DFT results

compound  space group  system  measured  theory  remark  result
CuAu-I GaAlAs2  -  point defect Te_As, ordered phase of the alloy  -  DFT-HSE06  this method missed its lab check  maximum stable charge state 1 e; minimum stable charge q_min 0.00 e
gallium- and lanthanum-codoped wurtzite AlN, with 12.5% and 12.5% of cation sites occupied, respectively  -  fully relaxed Al36Ga6La6N48 supercell, one special quasi-random structure  -  r2SCAN+rVV10  not checked against measurements  lattice parameter a 3.217 Å; cell length c 5.162 Å
3C-silicon carbide  -  point defect Pt_C, +1 charge state with 1 unpaired e⁻  -  DFT-PBEsol  from a small supercell, whose images affect the defect strongly; rough, as it relaxed to another structure than r2SCAN's; that move may be an artifact of one k-point; rough, as its distortion may be an artifact of one k-point  on-site spring constant k_min of platinum in the most compliant direction 20.9 eV/Å²; on-site force constant of Pt along the intermediate principal axis 21.0 eV/Å²; on-site spring constant k_max of platinum in the direction of greatest stiffness 25.1 eV/Å²
a shorted capacitor of polar (Pca21) Hf0.5Zr0.5O2 (001) between Si-ended CoSi2(001) electrodes  -  8 cation planes thick, ordered alloy, fluorite-type CoSi2 strained to fit the film, abrupt single-domain model, polarization counted from cubic fluorite, with 1 O removed for each outermost cation at its top interface, polarized toward the top interface, planes counted from the interface that the polarization points away from  -  r2SCAN+rVV10  not checked against measurements; the electrode is strained by up to 5.1%  avg. cation Bader charge, cation plane no. 1 2.57 e; avg. cation Bader charge, cation plane no. 2 2.67 e; avg. cation Bader charge, cation plane no. 3 2.67 e; avg. cation Bader charge, cation plane no. 4 2.67 e; avg. cation Bader charge, cation plane no. 5 2.67 e; avg. cation Bader charge, cation plane no. 6 2.67 e
Ti(0001) with 0.8 Br per nm² on its terrace  -  etch step *TiBr2 + *Br → TiBr3(g) (the Ti is an adatom, and takes Br from the terrace), 1.19 nm² cell  -  RPBE//r2SCAN+rVV10  not checked against measurements; its electronic state is in doubt; other bonds change too; r2SCAN+rVV10's magnetism here may be an artefact; the open-shell product is less sure  max_(i<j) (E_j − E_i) along the reaction path, including desorption 3.78 eV
tantalum mononitride  Fm-3m, No. 225  random distribution of Si on the Ta sublattice, 5.8 defects per 100 lattice sites, i.e. 12% of the Ta sublattice  -  DFT-PBEsol  the perfect host distorts too; many defects may have changed form on relaxing  minimum interatomic distance r_min for Si-Si pairs 2.60 Å; minimum Si–Ta nearest-neighbor distance 2.75 Å; minimum Si–N nearest-neighbor distance 1.68 Å; minimum interatomic distance r_min for Ta-Ta pairs 2.73 Å; minimum Ta–N nearest-neighbor distance 2.06 Å; minimum interatomic distance r_min for N-N pairs 2.48 Å
methylated silica glass (SiCOH) with three Si atoms per methyl group (simulation cell Si30C10O55H30)  -  reaction Si-O + NH3 → Si-NH2 + H-O of one molecule with one Si-O bond, for cleavage of one 1.62 Å bond selected for a low transition-state energy, where the attacked Si has 4 O neighbors and the departing O has 2 Si neighbors, with an Si–O–Si angle of 122°  -  transition-state theory on r2SCAN+rVV10  not checked against measurements; the glass is a bond-switching model; may be several orders of magnitude too high; the starting state may be no true minimum; no tunnelling or back reaction  log10(k/s⁻¹) at 25 °C, with the molecule already next to the bond -7.3
melt-quenched amorphous InGaZnO4 (quench rate 3 K/ps)  -  O atom (bonded to 1 In, 1 Ga and 1 Zn; 3.98 Å from the defect) at interstitial H (charge +1; as a hydroxyl; nearest metals Zn at 2.4 Å, Zn at 2.4 Å, In at 2.6 Å, Zn at 2.7 Å and In at 2.9 Å)  -  HSE06 on r2SCAN geometries  such values missed their lab check; a learned potential made the glass  ¹⁷O NMR quadrupolar coupling parameter C_Q 5.77 MHz
free pair of neutral xenon and lead atoms  -  b = 0 trajectory on the lowest electronic state found, as a function of relative translational energy  -  scalar-relativistic LDA  not checked against measurements; lacks spin-orbit coupling, which matters here  minimum internuclear distance at a collision energy of 1 eV 2.487 Å; minimum internuclear distance at a collision energy of 3 eV 2.271 Å; minimum internuclear distance at a collision energy of 10 eV 1.970 Å; minimum internuclear distance at a collision energy of 30 eV 1.664 Å; minimum internuclear distance at a collision energy of 100 eV 1.331 Å
bare copper(111)  -  bis(ethylcyclopentadienyl)ruthenium adsorbed on a full inhibitor layer of 1-hexyne (bound by BuCCH → C6H9* + ½ H2; 6.1 per nm²), surface cell area 1.48 nm², p = 10 Pa  -  transition-state theory on rev-vdW-DF2//r2SCAN+rVV10  not checked against measurements; with estimated vibrations  log10 θ_eq of the intact molecule at 250 °C, neglecting reactions -11.7
O vacancy near the amorphous Al2O3/amorphous InGaZnO4 interface  -  at a depth of 0.4 Å in amorphous Al2O3 from interface 2, with 2 Al and 2 In nearest neighbors, E_F = E_VBM of a-InGaZnO4, relative to molecular O2  -  DFT-HSE06  one site in one model; includes a wider rearrangement of the stack; not converged with the cell's size; an unsure charge correction; a lower structure may be missing; not checked against measurements  formation energy for a defect charge of +2 -1.68 eV
polar o-ZrO2 with 6.25% of the cations replaced by Al and 1.56% of the O sites left vacant as compensation  -  (111) film, equibiaxial strain +2%, one SQS realization, cell contents Zr30Al2O63  -  DFT-r2SCAN  not checked against measurements  mean static relative permittivity at constant strain 28.3; film k value (static, out-of-plane, fixed strain) 28.9; tr(ε_∞)/3 4.88; low-frequency dielectric constant along [100], the long axis, at constant strain 21.7; ε_22^S (static) 30.6; clamped static relative permittivity along the polar axis c 32.5
α-ThSi2-type lanthanum digermanide  -  -  a = 4.321, c = 14.209 Å (α-ThSi2 type)  DFT-r2SCAN  -  lattice parameter a 4.336 Å; cell length c 15.404 Å
Al  Fm-3m  Nb on Al's site next to a vacancy of Al, in the lowest form on its migration path  -  RPBE  the same calculation in PBEsol missed its lab check  minimum principal component of the elastic dipole tensor (positive = expansive) -3.6 eV; middle principal value of the elastic dipole tensor P_ij (positive = expands the crystal) -2.2 eV; P_1 (elastic dipole principal values ordered P_1 ≥ P_2 ≥ P_3, positive for dilatation of the crystal) -2.2 eV
free pair of neutral barium and bismuth atoms  -  lowest electronic state found, relative to the separated-atom limit  -  scalar-relativistic MP2  not checked against measurements  interaction energy at a separation of 0.45 Å 6808.3 eV; interaction energy at a separation of 0.5 Å 4962.3 eV; interaction energy at a separation of 0.6 Å 2753.6 eV; interaction energy at a separation of 0.7 Å 1610.2 eV; interaction energy at a separation of 0.8 Å 996.4 eV; interaction energy at a separation of 0.9 Å 631.9 eV
H interstitial in an amorphous Ga-Zn mixed oxide (Ga:Zn = 1:5 by moles of metal)  -  -  -  DD-PBE0 + transition-state theory with r2SCAN prefactors  a learned potential made the glass; the activation energy is too high, to judge by measurements  sample-to-sample standard deviation of the diffusion activation energy, charge +1, 100–400 °C 0.17 eV
dissociative electron attachment to gas-phase GeH3Cl yielding GeH3⁻ + Cl  -  -  -  CCSD(T)//ωB97X-D3(BJ)  not checked against measurements  minimum energy thermochemically required for the reaction at 0 K 2.47 eV
amorphous Ga-Zn-O with Ga:Zn = 1:2  -  O atom (bonded to 2 Ga and 1 Zn; 2.42 Å from the defect) at an O vacancy holding two H (charge 0; as two H on metals; the missing O was bonded to 1 Ga and 3 Zn; nearest metals Zn at 1.6 Å, Ga at 1.9 Å, Zn at 1.9 Å, Zn at 3.0 Å and Zn at 3.2 Å)  -  HSE06 on r2SCAN geometries  such values missed their lab check; a learned potential made the glass  ¹⁷O NMR quadrupolar coupling parameter C_Q -4.77 MHz
tricarbonyl(2,3-dimethylbutadiene)ruthenium adsorbed on bare Ru(0001)  -  adsorbed as the whole molecule, 0.99 per square nanometre  -  r2SCAN+rVV10  at best metastable, as a reacted form is lower in r2SCAN+rVV10  net Bader charge of the adsorbate -1.48 e; work function shift upon adsorption -1.03 eV
germanium  -  point defect Ir_Ge, net magnetization 0 μB (q = +1), 1 μB (q = 0)  -  DFT-HSE06  such values missed their lab check  relaxation energy in charge state +1, from the equilibrium geometry of charge state 0 0.10 eV; Huang–Rhys factor for lattice relaxation after the charge-state change 0 → +1, evaluated in charge state +1 9.4; ħΩ (charge +1, +1/0 configuration coordinate) 11 meV; relaxation energy in charge state 0, from the equilibrium geometry of charge state +1 0.06 eV; Huang–Rhys factor for lattice relaxation after the charge-state change +1 → 0, evaluated in charge state 0 5.5; ħΩ (charge 0, +1/0 configuration coordinate) 11 meV
gaseous Mo(O)Me  -  name: methyloxomolybdenum  -  binary-encounter-Bethe (BEB) theory on Hartree-Fock orbitals with an ωB97M-V threshold  not checked against measurements; Hartree-Fock's electronic state may differ from DFT's  total electron-impact ionization cross section Q_ion(50 eV) 8.56 Å²; total electron-impact ionization cross section Q_ion(70 eV) 9.09 Å²; total electron-impact ionization cross section Q_ion(100 eV) 8.94 Å²; total electron-impact ionization cross section Q_ion(200 eV) 7.27 Å²; total electron-impact ionization cross section Q_ion(500 eV) 4.36 Å²; total electron-impact ionization cross section Q_ion(1000 eV) 2.67 Å²
one In interstitial in hydrogenated amorphous silicon carbide, a-SiC:H, at 42% H  -  net charge 0, mean of per-cell minimum-energy sites  -  DFT-r2SCAN  the glass is a bond-switching model  total spin magnetic moment 1 Bohr magnetons
bare TiN(100)  -  reaction Si(nPr)(OMe)3 → Si(nPr)(OMe)2* + OMe* (Si(nPr)(OMe)3 = trimethoxy(propyl)silane), 1.16 nm² cell, gas at 10 Pa  -  transition-state theory on r2SCAN+rVV10  this method missed its lab check on sticking probabilities; crowded by its periodic images  Arrhenius activation energy of the reaction from the adsorbed state at 250 °C 0.93 eV; log10 of the prefactor of the reaction from the adsorbed state in s⁻¹ at 250 °C 13.8; base-10 logarithm of the unimolecular rate constant from the adsorbed state in s⁻¹ at 250 °C 4.8; log10(k_−1/s⁻¹) for the reverse step at 250 °C 6.0; log10 of the gross forward rate per site in s⁻¹ at 250 °C, not corrected for the reverse reaction 4.1
α-cristobalite SiO2(101) with 4.9 Si-H per nm²  -  etch step (*O)3SiH + HF(g) + HF(g) → (*O)3SiF + HF(g) + H2(g) (HF replacing H, with a second HF as the proton's relay), 1.63 nm² surface cell  -  HSE06-D3(BJ)//r2SCAN+rVV10 with a CCSD(T) cluster correction  not checked against measurements  E(slab with both reactants co-adsorbed) − E(slab) − ΣE(isolated molecules) -0.58 eV; relative energy of the separated products (separated reactants = 0) -1.44 eV; adsorbed product complex energy with respect to the isolated reactants -1.73 eV; E(both gaseous products desorbed) − E(both adsorbed) 0.29 eV
gaseous CHFClI⁺  -  doublet, cation of: chlorofluoroiodomethane  -  ωB97X-D3(BJ)  -  θ_Cl-C-I 94 °; θ_F-C-H 114 °; θ_F-C-I 112 °; θ_H-C-I 109 °
amorphous In-Ga-Zn oxide (In:Ga:Zn = 3:1:1)  -  O atom (neighbours Ga at 1.95 Å (which has 4 O), In at 2.15 Å (5 O), In at 2.18 Å (5 O), In at 2.25 Å (6 O)), defect-free, quenched sample 4  -  LAK ΔSCF on r2SCAN geometries  not checked against measurements; a learned potential made the glass  E_B(O 1s) − ⟨E_B(O 1s, defect-free film)⟩ 0.72 eV
amorphous Si3N4, surface groups: 4.3 NH2/nm² + 4.3 NH/nm²  -  reaction N-H* + MoCl5 → N-MoCl4* + HCl at a full inhibitor layer of trichloro(propyl)silane (bound by Si(nPr)Cl3 + H* → SiC3H7Cl2* + HCl; 2.6 per nm²), less one molecule per cell,, surface cell area 1.16 nm², p = 10 Pa  -  transition-state theory on rev-vdW-DF2//r2SCAN+rVV10  not checked against measurements; from a constrained structure, not a true saddle; its edge-sharing tetrahedra may be unusually reactive; one patch of a glass that a learned potential made; the slab has a lower form; with estimated vibrations  Arrhenius activation energy of the reaction from the adsorbed state at 400 °C 1.18 eV; base-10 logarithm of the unimolecular rate constant from the adsorbed state in s⁻¹ at 400 °C 4.4; log10 of the reaction probability at 400 °C -11.0
reaction SnH2(SiH3)(g) → SnH(SiH3)(g) + H(g)  -  -  -  ωB97M-V//ωB97X-D3(BJ)  not checked against measurements  bond dissociation energy (BDE) at 0 K 2.15 eV
gallium(III) nitride  -  H_i–In_Ga pair, charge +1, Cs symmetry, local vibrational mode: the 2nd highest of 6, a bend or wag of H across its bond to N  -  HSE06 at r2SCAN's lattice  -  harmonic frequency ω 922 1/cm
otherwise H-covered Si(001)-2×1 with rebonded SB steps  -  reaction GeH3C4H9(g) → GeH2C4H9* + H* (dissociative adsorption) at two neighbouring rebonded atoms at a step's foot (bare Si and bare Si), 4.73 nm² cell  -  HSE06-D3(BJ)//r2SCAN+rVV10  not checked against measurements  precursor-state adsorption energy before reaction (negative = bound) -0.78 eV; energy of the product relative to the separated reactants -3.01 eV
metallic rhodium  Fm-3m, No. 225  Zn_Rh at the 60° 1/2⟨110⟩ dislocation, 1/2⟨110⟩(111) slip system, dislocation line along ⟨110⟩, one defect every 8.0 Å along the dislocation  -  DFT-PBEsol  -  Zn nearest-neighbour distance at the dislocation core 2.49 Å; Loewdin partial charge of the zinc atom at the dislocation core 1.01 e; distance of the lowest-energy site from the dislocation core centre 3.8 Å; excess Voronoi volume of its most stable site in the clean dislocation core -0.9 %
MoPt  Pmma, No. 51  monocrystalline with (110) top facet, current flow along [001], zero surface specularity  -  r2SCAN + a Boltzmann size-effect model  not checked against measurements; its bulk resistivity comes from a calculation that missed its lab check  ρ(295 K) of a square wire, w = h = 5 nm 72.2 micro-ohm cm; ρ(295 K) of a square wire, w = h = 10 nm 52.7 micro-ohm cm; ρ(295 K) of a square wire, w = h = 20 nm 42.5 micro-ohm cm